Simulation summary

formula, system, functional, remark, result
the aqueous equilibrium [TiO(C3H2O4)(H2O)3] + C3H4O4 ⇌ [Ti(C3H3O4)2(OH)2(H2O)] + H2O, "ligand, in any protonation state: malonate", ωB97M-V/C-PCM//B3LYP-D4 with no outer waters, "not checked against measurements, and ωB97M-V/SMD's mean absolute error on binding constants is 8.1 log units", log K at 25 °C 3.0
aqueous equilibrium [Zr(OH)2(H2O)6]²⁺ + NO3⁻ + H⁺ ⇌ [Zr(NO3)(OH)(H2O)5]²⁺ + 2 H2O, "ligand, in any protonation state: nitrate", r2SCAN-D4/SMD//B3LYP-D4 with no outer waters and a literature proton hydration energy, "not checked against measurements, and ωB97M-V/SMD's mean absolute error on binding constants is 8.1 log units", log K at 25 °C 3.5
the aqueous equilibrium [TiO(H2O)5]²⁺ + C2H2O4 ⇌ [TiO(C2H2O4)(H2O)4]²⁺ + H2O, "ligand, in any protonation state: oxalate", ωB97M-V/C-PCM//B3LYP-D4 with no outer waters, "not checked against measurements, and ωB97M-V/SMD's mean absolute error on binding constants is 8.1 log units", log K at 25 °C -4.4
conversion of [MoO4]²⁻ and H2O2 to [MoO3(O2)]²⁻ and H2O in the aqueous phase, "ligand, in any protonation state: peroxide", r2SCAN-D4/SMD//B3LYP-D4 with no outer waters, "not checked against measurements, and ωB97M-V/SMD's mean absolute error on binding constants is 8.1 log units", log K at 25 °C 3.7
reaction [WO(O2)2(H2O)2] + H2O2 ⇌ [WO(HO2)(H2O2)(O2)(OH)] + H2O in aqueous solution, "ligand, in any protonation state: peroxide", PBE0-D3(BJ)/SMD//B3LYP-D4 with no outer waters, "not checked against measurements, and ωB97M-V/SMD's mean absolute error on binding constants is 8.1 log units", log K at 25 °C -5.2
aqueous equilibrium [Hf(OH)2(H2O)6]²⁺ + Cl⁻ + H⁺ ⇌ [HfCl(OH)(H2O)6]²⁺ + H2O, -, DLPNO-CCSD(T)/CBS//B3LYP-D4 plus ωB97M-V/SMD solvation with no outer waters and a literature proton hydration energy, "not checked against measurements, and ωB97M-V/SMD's mean absolute error on binding constants is 8.1 log units", log K at 25 °C 7.9
reaction [Zr(C3H2O4)(OH)2(H2O)3] + C3H4O4 ⇌ [Zr(C3H2O4)2(H2O)4] + H2O in aqueous solution, "ligand, in any protonation state: malonate", r2SCAN-D4/SMD//B3LYP-D4 with no outer waters, "not checked against measurements, and ωB97M-V/SMD's mean absolute error on binding constants is 8.1 log units", log K at 25 °C 5.0
solution-phase exchange [Ge(OH)5]⁻ + C3H4O4 ⇄ [Ge(C3H2O4)(OH)3(H2O)]⁻ + H2O (solvent: water), "ligand, in any protonation state: malonate", ωB97M-V/C-PCM//B3LYP-D4 with no outer waters, "not checked against measurements, and ωB97M-V/SMD's mean absolute error on binding constants is 8.1 log units", log K at 25 °C 6.8
addition of HF to [HfF(OH)(H2O)5]²⁺ to form [HfF2(H2O)6]²⁺ in aqueous solution, -, ωB97M-V/C-PCM//B3LYP-D4 with no outer waters, "not checked against measurements, and ωB97M-V/SMD's mean absolute error on binding constants is 8.1 log units", log K at 25 °C 9.6
the aqueous equilibrium [TiO(OH)4]²⁻ + C6H8O7 ⇌ [Ti(C6H5O7)(OH)3]²⁻ + 2 H2O, "ligand, in any protonation state: citrate", ωB97M-V/C-PCM//B3LYP-D4 with no outer waters, "not checked against measurements, and ωB97M-V/SMD's mean absolute error on binding constants is 8.1 log units", log K at 25 °C 35.3
aqueous-phase ligand substitution ([CrO3(OH)]⁻ + Cl⁻ + H⁺ ⇄ [CrO3Cl]⁻ + H2O), -, PBE0-D3(BJ)/SMD//B3LYP-D4 with 12 explicit outer waters, "not checked against measurements, and ωB97M-V/SMD's mean absolute error on binding constants is 1.8 log units", log K at 25 °C -3.5
conversion of [SiO2(OH)2]²⁻ and HF to [SiO2F(OH)]²⁻ and H2O in the aqueous phase, -, r2SCAN-D4/SMD//B3LYP-D4 with no outer waters, "not checked against measurements, and ωB97M-V/SMD's mean absolute error on binding constants is 8.1 log units", log K at 25 °C 10.7
the aqueous equilibrium [TiO(OH)4]²⁻ + H3PO4 ⇌ [Ti(PO4)(OH)3(H2O)]²⁻ + H2O, "ligand, in any protonation state: phosphate", LC-ωPBE-D3(BJ)/SMD//B3LYP-D4 with no outer waters, "not checked against measurements, and ωB97M-V/SMD's mean absolute error on binding constants is 8.1 log units", log K at 25 °C 22.1
ligand substitution in aqueous medium ([WO(O2)(OH)2(H2O)2] + H2O2 ⇄ [WO(O2)2(H2O)2] + 2 H2O), "ligand, in any protonation state: peroxide", DLPNO-CCSD(T)/CBS//B3LYP-D4 plus ωB97M-V/SMD solvation with no outer waters, "not checked against measurements, and ωB97M-V/SMD's mean absolute error on binding constants is 8.1 log units", log K at 25 °C 4.8
solution-phase exchange [SbF5(OH)]⁻ + HF ⇄ [SbF6]⁻ + H2O (solvent: water), -, r2SCAN-D4/SMD//B3LYP-D4 with no outer waters, "not checked against measurements, and ωB97M-V/SMD's mean absolute error on binding constants is 8.1 log units", log K at 25 °C 3.6
reaction [Si(OH)4] + C2H4O3 ⇌ [Si(C2H2O3)(OH)2(H2O)] + H2O in aqueous solution, "ligand, in any protonation state: glycolate", r2SCAN-D4/SMD//B3LYP-D4 with no outer waters, "not checked against measurements, and ωB97M-V/SMD's mean absolute error on binding constants is 8.1 log units", log K at 25 °C -4.7
aqueous equilibrium [WO3(OH)]⁻ + C2H4O2 + H2O ⇌ [WO2(C2H3O2)(OH)2(H2O)]⁻, "ligand, in any protonation state: acetate", LC-ωPBE-D3(BJ)/SMD//B3LYP-D4 with no outer waters, "not checked against measurements, and ωB97M-V/SMD's mean absolute error on binding constants is 8.1 log units", log K at 25 °C -1.0
solution-phase exchange [Si(C3H2O4)(OH)3]⁻ + C3H4O4 ⇄ [Si(C3H2O4)2(OH)(H2O)]⁻ + H2O (solvent: water), "ligand, in any protonation state: malonate", ωB97M-V/SMD//B3LYP-D4 with 12 explicit outer waters, "not checked against measurements, and ωB97M-V/SMD's mean absolute error on binding constants is 1.8 log units", log K at 25 °C 2.9; standard molar Gibbs energy of reaction at 25 °C -16.5 kJ mol⁻¹
aqueous-phase addition reaction [TiO(OH)4]²⁻ + C2H5NO2 → [TiO(C2H4NO2)(OH)3(H2O)]²⁻, "ligand, in any protonation state: glycinate", r2SCAN-D4/SMD//B3LYP-D4 with 12 explicit outer waters, "not checked against measurements, and ωB97M-V/SMD's mean absolute error on binding constants is 1.8 log units", log K at 25 °C -0.3
aqueous-phase reaction [Hf(OH)2(H2O)6]²⁺ + C2H8O7P2 → [Hf(C2H6O7P2)(H2O)6]²⁺ + 2 H2O, "ligand, in any protonation state: 1-hydroxyethane-1,1-diphosphonate", PBE0-D3(BJ)/SMD//B3LYP-D4 with 12 explicit outer waters, "not checked against measurements, and ωB97M-V/SMD's mean absolute error on binding constants is 1.8 log units", log K at 25 °C 12.5
reaction [Ge(OH)4] + C2H6O2 ⇌ [Ge(C2H5O2)(OH)3] + H2O in aqueous solution, "ligand, in any protonation state: ethylene glycol", PBE0-D3(BJ)/SMD//B3LYP-D4 with 12 explicit outer waters, "not checked against measurements, and ωB97M-V/SMD's mean absolute error on binding constants is 1.8 log units", log K at 25 °C -0.1
reaction [NbO(OH)3(H2O)2] + HF ⇌ [NbOF(OH)2(H2O)2] + H2O in aqueous solution, -, PBE0-D3(BJ)/SMD//B3LYP-D4 with no outer waters, "not checked against measurements, and ωB97M-V/SMD's mean absolute error on binding constants is 8.1 log units", log K at 25 °C 9.5
aqueous equilibrium [VO(OH)3] + H2O2 + H2O ⇌ [VO(O2)(OH)(H2O)3], "ligand, in any protonation state: peroxide", DLPNO-CCSD(T)/CBS//B3LYP-D4 plus ωB97M-V/SMD solvation with no outer waters, "not checked against measurements, and ωB97M-V/SMD's mean absolute error on binding constants is 8.1 log units; a large T1 diagnostic", log K at 25 °C 1.0
solution-phase exchange [Ge(OH)5]⁻ + H2O2 ⇄ [Ge(HO2)(OH)4]⁻ + H2O (solvent: water), "ligand, in any protonation state: peroxide", DLPNO-CCSD(T)/CBS//B3LYP-D4 plus ωB97M-V/SMD solvation with no outer waters, "not checked against measurements, and ωB97M-V/SMD's mean absolute error on binding constants is 8.1 log units", log K at 25 °C 2.1
reaction [Mo(OH)4(H2O)2] + HF ⇌ [MoF(OH)3(H2O)2] + H2O in aqueous solution, -, PBE0-D3(BJ)/SMD//B3LYP-D4 with 12 explicit outer waters, "not checked against measurements, and ωB97M-V/SMD's mean absolute error on binding constants is 1.8 log units", log K at 25 °C 3.3
conversion of [MoO3(O2)]²⁻ and H2O2 to [MoO2(O2)2]²⁻ and H2O in the aqueous phase, "ligand, in any protonation state: peroxide", r2SCAN-D4/SMD//B3LYP-D4 with no outer waters, "not checked against measurements, and ωB97M-V/SMD's mean absolute error on binding constants is 8.1 log units", log K at 25 °C 5.7
conversion of [Hf(OH)6]²⁻ and C2H4O2 to [Hf(C2H3O2)(OH)5]²⁻ and H2O in the aqueous phase, "ligand, in any protonation state: acetate", LC-ωPBE-D3(BJ)/SMD//B3LYP-D4 with no outer waters, "not checked against measurements, and ωB97M-V/SMD's mean absolute error on binding constants is 8.1 log units", log K at 25 °C 5.4
conversion of [MoO3F2(H2O)]²⁻ and HF to [MoO2F3(OH)]²⁻ and H2O in the aqueous phase, -, PBE0-D3(BJ)/SMD//B3LYP-D4 with 12 explicit outer waters, "not checked against measurements, and ωB97M-V/SMD's mean absolute error on binding constants is 1.8 log units", log K at 25 °C -0.1
the aqueous equilibrium [Zr(OH)4(H2O)2] + HCO3⁻ + H⁺ ⇌ [Zr(CO3)(OH)2(H2O)3] + H2O, "ligand, in any protonation state: carbonate", PBE0-D3(BJ)/SMD//B3LYP-D4 with 12 explicit outer waters, "not checked against measurements, and ωB97M-V/SMD's mean absolute error on binding constants is 1.8 log units", log K at 25 °C 11.2
the aqueous equilibrium [Sb(OH)3] + C2H2O4 ⇌ [Sb(C2O4)(OH)(H2O)] + H2O, "ligand, in any protonation state: oxalate", PBE0-D3(BJ)/SMD//B3LYP-D4 with no outer waters, "not checked against measurements, and ωB97M-V/SMD's mean absolute error on binding constants is 8.1 log units", log K at 25 °C 5.3
ligand substitution in aqueous medium ([TaO(OH)3(H2O)2] + C2H8O7P2 ⇄ [Ta(C2H6O7P2)(OH)3(H2O)] + 2 H2O), "ligand, in any protonation state: 1-hydroxyethane-1,1-diphosphonate", r2SCAN-D4/SMD//B3LYP-D4 with 12 explicit outer waters, "not checked against measurements, and ωB97M-V/SMD's mean absolute error on binding constants is 1.8 log units", log K at 25 °C 9.7
reaction [MoO2(OH)2(H2O)] + C3H4O4 ⇌ [MoO2(C3H3O4)(OH)(H2O)] + H2O in aqueous solution, "ligand, in any protonation state: malonate", DLPNO-CCSD(T)/CBS//B3LYP-D4 plus ωB97M-V/SMD solvation with no outer waters, "not checked against measurements, and ωB97M-V/SMD's mean absolute error on binding constants is 8.1 log units", log K at 25 °C 1.4